Simulation summary

formula  symmetry  method  remark  E_form [eV per atom]
monoclinic Ta2WCN2  Pm, no. 6  r2SCAN meta-GGA  -  -0.77
tetragonal HfZr2Ru3  P4/mmm, no. 123  optB88-vdW  doubtful: it includes the strain energy of another functional's geometry  -0.74